compound, space group, system, functional, remark, result
amorphous In-Ga-Zn oxide (In:Ga:Zn = 5:1:6), -, "O atom (bonded to 4 In; 2.54 Å from the defect) at an O vacancy holding two H (charge +2; as one H on metal and a hydroxyl; the missing O was bonded to 1 In and 2 Zn; nearest metals Zn at 1.9 Å, Zn at 2.0 Å, In at 2.2 Å, Zn at 2.7 Å and Zn at 3.1 Å)", HSE06 on r2SCAN geometries, such values missed their lab check; a learned potential made the glass, C_Q (e²qQ/h) of ¹⁷O -2.10 MHz
the aqueous cleavage of the Si-N bond of Si(NHSiH3)(OH)2-NHSiH3 (a cluster model of silicon nitride) by H3PO4 with H3O⁺, -, "3 further explicit waters, etchant at 1 mol/L, its parts already together, associative path", PBE0-D3(BJ)/SMD//B3LYP-D4, this method missed its lab check; the change with temperature is unreliable; ωB97M-V's Si-N barriers are far below those from measured etch rates, log10 of the pseudo-first-order Eyring rate constant per bond in s⁻¹ at 80 °C and 1 mol/L preassociated etchant 6.5; log10 of the pseudo-first-order Eyring rate constant per bond in s⁻¹ at 160 °C and 1 mol/L preassociated etchant 5.6
O at the coherent Σ3 (112)[1-10] twin STGB of W (bcc), -, "interstitial segregant, 1.36 atoms/nm² of boundary", r²SCAN, -, "nearest-neighbor O-W distance (shortest) 2.03 angstrom; O solute Bader net charge -1.34 e; GB expansion along the plane normal, referenced to the clean GB 0.05 angstrom"
elemental silicon (Si), -, "Bi_Si-Te_Si, charge 0, spin 1/2, about C3v symmetry, nucleus: Si with 4 Si at 2.35 to 2.36 Å, 3.87 Å from the atom with the most spin, mean of 3 alike", PBEsol on HSE06 geometries, probably depends on the cell's size, site spin magnetisation (Voronoi-cell integration) 0.011 electrons
zinc(II) oxide (ZnO), -, "point defect As_O, total spin moment of 2 μB in the +1 charge state and 1 μB in the 0 charge state", r2SCAN + one-dimensional multiphonon theory with HSE06 coupling, "from an extrapolated curve; other routes probably dominate; such values missed their lab check badly, and real capture can be far faster", direct MPE electron capture cross section at room temperature (initial charge +1) 1.1e-15 cm²
antiparallel bilayer of CdI2-structured ZnI2 translating from AbC AcB to AbC BaC stacking, -, "stacking listed bottom to top, anions in uppercase", optB86b-vdW, not checked against measurements, lattice parameter fixed to that of the isolated monolayer 4.030 angstrom; change in the potential step ΔV = V(vacuum above) − V(vacuum below) -16.1 mV; switchable 2D polarization (half the absolute change in out-of-plane dipole moment per unit area) 0.071 pC/m; monolayer 2D elastic constant C11 35.9 N/m; monolayer 2D elastic constant C12 14.3 N/m
(110) ZnF2 surface, -, "reaction Zn(CH3CN)* + 2 F* → Zn vacancy + ZnF2(CH3CN)(g) at a top Zn atom (originally bonded to 5 F), surface area of 1.65 nm² per cell", r2SCAN+rVV10, not checked against measurements, desorption energy (E_des) of the etch product 4.68 eV
Mo((CH3)3CN)2(N(CH3)2)2* → Mo((CH3)3CN)2(N(CH3)2)* + N(CH3)2* on Mo(321) at an Si precoverage of 5.4 nm⁻², -, in-plane cell area 1.67 nm², harmonic transition-state theory on RPBE//rev-vdW-DF2, "may be too fast, as any rise to the separated fragments isn't counted", log10 of the reaction probability per gas-surface collision at 300 °C -23.4
Al, Fm-3m, "randomly placed Mo atoms on Al sites, 12.0 per 100 lattice sites", LDA on PBEsol geometries, -, N(EF) 0.44 states/(eV atom)
wurtzite GaN, P63mc, "interstitial Ag, charge +2, spin 1/2, about Cs symmetry, nucleus: N with 4 Ga at 1.94 to 1.95 Å, 2.76 Å from the atom with the most spin", PBEsol on HSE06 geometries, -, ¹⁴N isotropic hyperfine coupling constant 5.81 MHz; ¹⁴N anisotropic hyperfine constant b (A∥ = a + 2b) 3.50 MHz; e²Qq/h (¹⁴N) 0.26 MHz; site spin magnetisation (Voronoi-cell integration) 0.068 electrons
amorphous In-Ga oxide (In:Ga = 1:1), -, "O atom (bonded to 1 In and 2 Ga at 1.82 to 2.11 Å) (the lower in coupling of 2 such), defect-free, quenched sample 7", r²SCAN, such values missed their lab check; a learned potential made the glass, C_Q (e²qQ/h) of ¹⁷O 5.06 MHz; ηQ 0.48
the reaction Mo(PF3)6* → Mo(PF3)5* + PF3* on Mo/Si-terminated tetragonal MoSi2(110), -, -, harmonic transition-state theory on rev-vdW-DF2, "this method missed its lab check on barriers; only an estimate, as no saddle converged", "log10(kf/s⁻¹) at 200 °C 0.4; log10(kf/s⁻¹) at 300 °C 2.6; log10(kf/s⁻¹) at 400 °C 4.2; log10 kb (s⁻¹ per site, unit coverages) at 300 °C -9.8; log10 of the reaction probability per gas-surface collision at 300 °C -10.5"